{"formula": "AlGa4AsSb4", "sg": "R3m", "case": "indium substituting for aluminum, sublattice concentration 1/4", "xc": "DFT (r2SCAN)", "substitution energy [eV]": 0.2}